| formula | symmetry | theory | mean atomic volume [Å³/atom] |
|---|---|---|---|
| gadolinium lutetium scandium oxide Gd₁₀Lu₃Sc₃O₂₄ | R3̄ | DFT (r2SCAN) | 14.7 |